Calculated properties

rev-vdW-DF2 gives Ir(CH2CHCH)(CO)3(ads) → Ir(CO)3(ads) + CH2CHCH(ads) on Ir(111) a stretched Ir-C bond length in the TS geometry (bond breaking) of 2.36 Å, an abs(ν_imag) at the TS, rigid slab of 130 cm-1, a total net Bader charge of the adsorbed species in the TS geometry of -0.38 e and a change in forward activation energy on including zero-point energy of -0.06 eV.